At the LAK level, the CuPt-ordered InAlP$_2$ (11$\bar{2}$0) surface (8.1 Å thick film) shows an ionisation energy of 5.9 eV.

According to DFT (PBE), the (100) surface of SrCu2O3 (Pmmn) (8.0 Å film) has an ionisation energy of 4.2 eV.